According to r²SCAN, Co at the (11-24)[1-100] symmetric tilt grain boundary in hcp Ru (substituting for Ru 2.6 Å from the boundary plane, one solute atom per 0.65 nm²) (remark: this method missed its lab check) has a segregation energy from a substitutional site in bulk Ru (negative if bound) of -0.05 eV.